| crystal | space group | method | RMS displacement of Ge along one axis at 298 K (r2SCAN) [angstrom] |
|---|---|---|---|
| Ni3Ge2 | Pnma | r2SCAN, harmonic | 0.08 |
| La2Ir3Ge5 | Ibam | r2SCAN, harmonic | 0.0769 |
| IrGe | Pnma | r2SCAN, harmonic | 0.0758 |